Computed values

Al(CH3CH(CH2)CH3)2(Cp)* → Al(CH3CH(CH2)CH3)2* + (Cp)* on the Al/Ru-terminated RuAl(110) surface was studied in optB88-vdW//rev-vdW-DF2 (remark: the same calculation in rev-vdW-DF2 missed its lab check), where its energy of the transition state relative to the gas-phase reactant equals -2.92 eV. Within RPBE//rev-vdW-DF2, the reaction Ni(dmap)2* → Ni(CH3N(CH3)CH2C(CH3)O)(dmap)* + H* on Al/Ni-terminated NiAl(110) precovered with 11.0 H per nm² (1.64 nm² cell, dmap: 1-dimethylamino-2-propoxide) (remark: the saddle has no imaginary mode on a rigid slab; any barrier to entering the layer is left out) is found to have an energy of the transition state relative to the gas-phase reactant of 1.95 eV. Within RPBE//rev-vdW-DF2, the reaction Mo(PhMe)2* → Mo(PhMe)* + PhMe* on Mo(110) precovered with 1.1 PhMe per nm² (A = 1.75 nm²) (remark: the barrier may be far too high, as the path may not begin at the reactant's lowest pose; the path may rise further; any barrier to entering the layer is left out; only an estimate, as no saddle converged) is found to have an energy of the transition state relative to the gas-phase reactant of 1.43 eV. Within rev-vdW-DF2, the reaction Rh(acac)(cod)* → Rh(CH3C(O)CHC(CH2)O)(cod)* + H* on Rh(111) precovered with 11.4 Al per nm² (1.57 nm² cell, acac: acetylacetonate, cod: 1,5-cyclooctadiene) (remark: this method missed its lab check on clean surfaces' barriers; the layer has a lower arrangement that the search missed; the surface itself rearranges; the search may have missed a lower arrangement of the layer) is found to have an energy of the transition state relative to the gas-phase reactant of -2.62 eV. the reaction CH3CH(CH3)OH* → CH3C(CH3)OH* + H* on Ru(0001) precovered with 1.3 PhEt per nm² (1.59 nm² cell, PhEt: ethylbenzene) was studied in rev-vdW-DF2 (remark: this method missed its lab check on clean surfaces' barriers; any barrier to entering the layer is left out), where its energy of the transition state relative to the gas-phase reactant equals -0.02 eV. the reaction Rh(CH2CHCH2)(CO)2* → Rh(CH2CHCH2)(CO)* + CO* on Si-terminated MnP-type RhSi(011) (axes b < a < c) precovered with 20.2 Rh per nm² (A = 1.58 nm²) was studied in r²SCAN+rVV10//rev-vdW-DF2 (remark: the same calculation in rev-vdW-DF2 missed its lab check on clean surfaces' barriers; the surface itself rearranges), where its energy of the transition state relative to the gas-phase reactant equals -5.03 eV. Within rev-vdW-DF2, I elimination from adsorbed SiH2I2 to adsorbed SiH2I on Si-terminated Mo3Si(110) already carrying 5.9 I/nm² (A = 1.35 nm²) (remark: this method missed its lab check on clean surfaces' barriers; any barrier to entering the layer is left out; only an estimate, as no saddle converged) is found to have an energy of the transition state relative to the gas-phase reactant of 1.28 eV. the reaction Co(Me-amd)2* → Co(CH3NC(CH2)NCH3)(Me-amd)* + H* on Si-terminated CoSi2(111) precovered with 6.1 I per nm² (1.49 nm² cell, Me-amd: N,N'-dimethylacetamidinate) was studied in RPBE//rev-vdW-DF2 (remark: the surface itself rearranges; the search may have missed a lower arrangement of the layer), where its energy of the transition state relative to the gas-phase reactant equals 2.66 eV.